DFT results

clean NiAl(110) slab, surface Ni atom (bonded to 6 Al and 4 Ni, and to Al of the adsorbate; 0.2 Å below the adsorbate-free surface's top heavy atom) beside intact adsorbed AlCl3, at a coverage of 1.08/nm²
functional: PBEsol ΔSCF on r2SCAN+rVV10 geometries
remark: its lab check passed, but had no case like this
BE(Ni 2p3/2) relative to the Fermi edge with single-line experimental calibration: 853.17 eV
Ni 2p3/2 core-level shift with respect to the substrate line: 0.30 eV

bare NiSi(010), in the setting Pnma, whose b is the shortest axis, surface Ni atom (bonded to 6 Si; 1.4 Å below the surface's top heavy atom; one of 4 alike)
functional: RPBE ΔSCF on r2SCAN+rVV10 geometries
remark: its lab check passed, but had no case like this; the thin slab distorts; the surface is metastable, as it has a lower form; its calibration, in a metal, may not carry over
BE(Ni 2p3/2) relative to the Fermi edge with single-line experimental calibration: 853.43 eV